Simulation summary

Mg₂Pd₃In₃ (space group R3̄m, #166) was studied in r²SCAN, where its redness a* less yellowness b* equals -26.5. Within r²SCAN, YZrN (space group P6̄m2, #187) is found to have a net moment of 0.00 μB/atom.